Compound	Symmetry	Functional	Average Sb-site bond length (6 nearest neighbors) [angstrom]
monoclinic Ta₃SbN₄O₄	Cm, #8	r2SCAN	2.076
monoclinic Pb₂SbTaS₆	C2/m, #12	PBE	2.729